First-principles data

Q: What does r2SCAN give for Ga on Al's site next to interstitial N in wurtzite AlN (P63mc) (in its lowest form at each charge) (remark: not checked against measurements)?
A: The lowest principal value of the force dipole tensor at defect charge q = +3, Fermi level at the top of the valence band (positive when it dilates the crystal) is 12.9 eV, the intermediate principal value of the elastic dipole tensor (positive = expansive) for charge state +3, Fermi level at the VBM is 13.7 eV and the largest eigenvalue of the defect force-dipole tensor at charge +3, with the Fermi level at the valence band edge (positive when the defect expands the lattice) is 35.8 eV.

Task: estimate the DD-r²SCAN result for Al on Hf's site next to interstitial Cu in monoclinic HfO2 (P21/c) (in its lowest form at each charge) (remark: not checked against measurements).
Answer: algebraically smallest eigenvalue of Pij, the elastic dipole tensor, in the 0 charge state (positive if the crystal expands) -7.0 eV, second-largest principal component of the elastic dipole tensor for charge state 0 (positive if the defect expands the lattice) 1.7 eV and elastic dipole tensor, max. principal value (q = 0, > 0 for expansion) 6.6 eV

Task: estimate the HSE06 result for a pair made of substitutional Bi and substitutional N in diamond cubic Si (Fd-3m, cubic) (ground-state structure at each charge state q).
Answer: algebraically smallest eigenvalue of Pij, the elastic dipole tensor, in the 0 charge state (positive if the crystal expands) -12.5 eV, second-largest principal component of the elastic dipole tensor for charge state 0 (positive if the defect expands the lattice) -12.5 eV and elastic dipole tensor, max. principal value (q = 0, > 0 for expansion) 8.5 eV

Q: What does HSE06 give for an O interstitial in zinc blende ZnTe (lowest-energy structure on the migration pathway) (remark: not checked against measurements)?
A: The algebraically smallest eigenvalue of Pij, the elastic dipole tensor, in the 0 charge state (positive if the crystal expands) is 2.1 eV, the second-largest principal component of the elastic dipole tensor for charge state 0 (positive if the defect expands the lattice) is 2.3 eV and the elastic dipole tensor, max. principal value (q = 0, > 0 for expansion) is 8.4 eV.

Task: estimate the DD-r²SCAN result for P on Si's site next to a vacancy of Hf in HfSiO4 (I41/amd) (in its lowest form at each charge) (remark: not checked against measurements).
Answer: lowest principal value of the force dipole tensor at defect charge q = -1, Fermi level at the top of the valence band (positive when it dilates the crystal) -2.3 eV, intermediate principal value of the elastic dipole tensor (positive = expansive) for charge state -1, Fermi level at the VBM 6.3 eV and largest eigenvalue of the defect force-dipole tensor at charge -1, with the Fermi level at the valence band edge (positive when the defect expands the lattice) 11.2 eV

Task: estimate the r2SCAN result for Ga on the As site in ZB GaAs (ground-state structure at each charge state q) (remark: the spin is unsure).
Answer: algebraically smallest eigenvalue of Pij, the elastic dipole tensor, in the 0 charge state (positive if the crystal expands) -4.7 eV, second-largest principal component of the elastic dipole tensor for charge state 0 (positive if the defect expands the lattice) 6.1 eV and elastic dipole tensor, max. principal value (q = 0, > 0 for expansion) 6.1 eV

Task: estimate the r2SCAN result for a pair made of Si-site P and a Si vacancy in 4H-SiC (P6_3mc, hexagonal) (ground-state structure at each charge state q) (remark: not checked against measurements).
Answer: lowest principal value of the force dipole tensor at defect charge q = -1, Fermi level at the top of the valence band (positive when it dilates the crystal) -1.8 eV, intermediate principal value of the elastic dipole tensor (positive = expansive) for charge state -1, Fermi level at the VBM -0.4 eV and largest eigenvalue of the defect force-dipole tensor at charge -1, with the Fermi level at the valence band edge (positive when the defect expands the lattice) 4.5 eV

Q: What does DD-r²SCAN give for substitutional Hg in diamond-cubic Ge (ground-state structure at each charge state q)?
A: The lowest principal value of the force dipole tensor at defect charge q = -1, Fermi level at the top of the valence band (positive when it dilates the crystal) is -0.4 eV, the intermediate principal value of the elastic dipole tensor (positive = expansive) for charge state -1, Fermi level at the VBM is 7.4 eV and the largest eigenvalue of the defect force-dipole tensor at charge -1, with the Fermi level at the valence band edge (positive when the defect expands the lattice) is 7.4 eV.